First-principles data

| Formula | Space group | System | Functional | Calculated smallest direct gap [eV] |
|---|---|---|---|---|
| Ga4Al3P7 | R3m | on the lattice of Ga4Al3As7 | HSE06 | 2.116 |